{"compound": "HfZrO4", "space_group": "Pc", "system": "Sb on Hf's site, polar orthorhombic phase, Hf and Zr in alternate (001) planes, charge 0, spin 1/2, about C1 symmetry, nucleus: O with 2 Zr at 2.11 to 2.23 Å, 1 Hf at 2.19 Å and 1 Sb at 2.33 Å, 2.33 Å from the atom with the most spin", "method": "HSE06", "remark": "this charge is never the stable one", "local p-channel spin population (PAW-sphere projection) [electrons]": 0.072}